Computed values

Crystal; Space group; Functional; Result
ordered K0.5Na0.5CeS2; #74; r2SCAN+rVV10; "⟨V_Bader⟩(K) 19.5 Å³; ⟨V_Bader⟩(Na) 10.4 Å³; ⟨V_Bader⟩(Ce) 20.5 Å³; ⟨V_Bader⟩(S) 34.9 Å³"
Na3FeTe2O9; #12; r2SCAN+U; "⟨V_Bader⟩(Na) 8.4 Å³; ⟨V_Bader⟩(Fe) 7.2 Å³; ⟨V_Bader⟩(Te) 8.2 Å³; ⟨V_Bader⟩(O) 13.8 Å³"
K3Sn(CO3)(PO4); #11; r2SCAN; "⟨V_Bader⟩(K) 20.6 Å³; ⟨V_Bader⟩(Sn) 25.1 Å³; ⟨V_Bader⟩(C) 3.6 Å³; ⟨V_Bader⟩(P) 2.8 Å³; ⟨V_Bader⟩(O) 17.2 Å³"
Fr2TlCuF6; Fm-3m; r2SCAN; "⟨V_Bader⟩(Fr) 36.1 Å³; ⟨V_Bader⟩(Tl) 25.1 Å³; ⟨V_Bader⟩(Cu) 7.2 Å³; ⟨V_Bader⟩(F) 14.3 Å³"